First-principles data

1. GaZnSrGe2 [I-4m2]: PBEsol incompressibility 58 GPa